1. OH-terminated amorphous HfO2 (6.7 OH nm⁻²), reaction OH* + MeSH → SMe* + H2O (MeSH = methanethiol), surface cell area 1.19 nm², p = 10 Pa: transition-state theory on optB88-vdW//r2SCAN+rVV10 (remark: r2SCAN+rVV10 missed its lab check on sticking probabilities; an unconfirmed saddle; one patch of a glass that a learned potential made; the product isn't quite the equation's; the saddle may be that of another motion; with estimated vibrations) log10 of the net rate per site in s⁻¹ at 150 °C, ignoring competing reactions 1.8, log10 of the net rate per site in s⁻¹ at 250 °C, ignoring competing reactions 2.1, log10 of the net rate per site in s⁻¹ at 350 °C, ignoring competing reactions 2.2, log10 of the net rate per site in s⁻¹ at 450 °C, ignoring competing reactions 2.1